Calculated properties

Formula, Case, Theory, Remark, Result
(101̄0) α-quartz SiO₂ bearing 7.6 vicinal OH groups per nm², "etch step (*O)Si(OH)3 + H2O(g) → *OH + Si(OH)4(g) (H2O breaking the last Si-O back bond; once the site has reacted with 2 H2O), 1.31 nm² surface cell", r2SCAN+rVV10, not checked against measurements, energy of adsorption before reaction (negative = favourable) -0.82 eV; E_rxn (non-interacting products minus non-interacting reactants) 0.79 eV; E(adsorbed products) − E(separated reactants) -0.28 eV; energy required to desorb the volatile reaction product 1.07 eV
YF₃ (010), "ligand transfer F* + Sn(acac)2 → acac* + SnF(acac), which hands acac to a top Y atom (originally bonded to 8 F), 1.66 nm² surface cell", r2SCAN+rVV10, not checked against measurements, "adsorption energy of the reactant in the initial state, negative when bound -1.17 eV; energy of the separated products relative to the separated reactants -0.11 eV; reaction energy to the adsorbed products, referenced to the separated reactants, excluding desorption -1.50 eV; desorption energy of the gaseous reaction product 1.39 eV; overall reaction energy for the lowest-energy surface structure found, separated reactants to separated products -0.31 eV"
clean (001) surface of silicon with 2×1 periodicity, "reaction Si(SiH3)4(g) → Si(SiH3)3* + SiH3* (dissociative adsorption; the two halves go to facing atoms of two dimer rows) at whichever two nearby dimer atoms give the lowest path (bare Si and bare Si), 2.36 nm² surface cell", r2SCAN+rVV10, not checked against measurements, "ΔE_ads before reaction (negative if bound) -0.91 eV; energy change from the separated reactants to the product, at the best site located -3.07 eV"
clean AlN (101̄0), "reaction C3H8(g) → CH(CH3)2* + H* (dissociative adsorption; CH(CH3)2 goes to the Al atom and H to the N atom) at two bonded surface atoms (bare Al and bare N), 1.23 nm² surface cell", ωB97M-V//r2SCAN+rVV10, not checked against measurements, ΔE_ads before reaction (negative if bound) -0.64 eV; ΔE_rxn from the separated reactants to the product -1.67 eV
H-terminated Ge(001)-(2×1) except at the reaction site, "reaction BCl3(g) → BCl2* + Cl* (dissociative adsorption; BCl2 goes to the Ge atom and Cl to the Sn atom) at the two atoms of one dimer (bare Ge and bare Sn), 2.56 nm² surface cell", HSE06-D3(BJ)//r2SCAN+rVV10, not checked against measurements, ΔE_ads before reaction (negative if bound) -0.86 eV; ΔE_rxn from the separated reactants to the product -1.57 eV
anatase TiO₂(101) without adsorbates, "reaction MeOH → OMe* + H* (dissociative adsorption), 1.16 nm² supercell", RPBE//r2SCAN+rVV10, not checked against measurements, pre-reaction adsorption energy (negative = energetically favorable) -0.41 eV; ΔE_rxn (separated reactants → product) -0.23 eV
H-Ge(110) surface with each top Ge atom singly terminated, "etch step (*Ge)(*GeH)2Ge(OCH3) + HF(g) → (*Ge)(*GeH)GeF(OCH3) + *GeH2 (HF breaking the Ge-Ge chain bond), 1.36 nm² surface cell", rev-vdW-DF2//r2SCAN+rVV10, not checked against measurements, energy of adsorption before reaction (negative = favourable) -0.47 eV; reaction energy ΔE_r (product relative to isolated reactants) 0.65 eV; relative energy of the product at the best site found (separated reactants as zero) 0.57 eV
"fluorinated (010)-oriented beta-phase Ga₂O₃, fluorine areal density 11.6×10¹⁴ cm⁻²", "ligand transfer F* + SiCl(CH3)3 → Cl* + SiF(CH3)3, which hands Cl to a top Ga atom (originally bonded to 3 F and 2 O), 1.37 nm² surface cell", RPBE//r2SCAN+rVV10, "not checked against measurements; the surface is metastable, as it has a lower form", "adsorption energy of the reactant in the initial state, negative when bound 0.21 eV; energy of the separated products relative to the separated reactants -0.56 eV; reaction energy to the adsorbed products, referenced to the separated reactants, excluding desorption -0.28 eV; desorption energy of the gaseous reaction product -0.28 eV"
"hydroxylated α-Al2O3(0001), with 15.3 bridging OH per nm²", "reaction O-H* + TaF5 → O-TaF4* + HF (first ligand exchange), 1.37 nm² cell", rev-vdW-DF2//r2SCAN+rVV10, not checked against measurements; includes a rearrangement of the surface, pre-reaction adsorption energy (negative = energetically favorable) -1.76 eV
otherwise clean (112̄0)-oriented InN surface, "reaction NH3(g) + H* → NH2* + H2(g) (exchange with a surface group; the molecule's H atom bonds to the surface group's H atom, and the rest of the molecule stays on the surface) at a surface In atom, 1.40 nm² surface cell", RPBE//r2SCAN+rVV10, not checked against measurements, "ΔE_ads before reaction (negative if bound) -1.01 eV; reaction energy with both reactants and products at infinite separation 0.35 eV; reaction energy to the adsorbed product state, referenced to the separated reactants, before desorption 0.41 eV; energy cost of desorbing the gaseous product from the surface -0.06 eV"
"Si0.5Ge0.5(100), with OH on each dimer's Si and H on its Ge, on alternate sides of the row", "reaction O-H* + AlMe3 → O-AlMe2* + CH4 (first ligand exchange), 1.22 nm² cell", ωB97M-V//r2SCAN+rVV10 with a CCSD(T) cluster correction, not checked against measurements; one random arrangement of the alloy, "ΔE_ads before reaction (negative if bound) -1.45 eV; reaction energy with both reactants and products at infinite separation -2.21 eV; reaction energy to the adsorbed product state, referenced to the separated reactants, before desorption -2.35 eV; energy cost of desorbing the gaseous product from the surface 0.15 eV"
"hydroxylated HfO₂ (monoclinic) (001), 7.6 bridging OH/nm^2", "reaction O-H* + Ta(NtBu)(NEt2)3 → O-Ta(NtBu)(NEt2)2* + HNEt2 (first ligand exchange), 1.06 nm² surface cell", rev-vdW-DF2//r2SCAN+rVV10, not checked against measurements, "ΔE_ads before reaction (negative if bound) -1.40 eV; reaction energy with both reactants and products at infinite separation -0.63 eV; energy of reaction from isolated reactants to isolated products, at the best site identified -2.11 eV; reaction energy to the adsorbed product state, referenced to the separated reactants, before desorption -1.50 eV; energy cost of desorbing the gaseous product from the surface 0.87 eV"